First-principles data

At the DFT (r2SCAN) level, grain boundary diffusion of Be along the Σ5 (310)[001] symmetric tilt grain boundary in fcc Rh (remark: this method missed its lab check) shows a migration energy of the Be–vacancy pair on Rh sites along [001] of 0.83 eV, a migration energy of the Be–vacancy pair on Rh sites along [1-30] of 1.02 eV, an Em^[001] (Be interstitial/interstitialcy) of 1.50 eV and an Em^[1-30] (Be interstitial/interstitialcy) of 1.56 eV.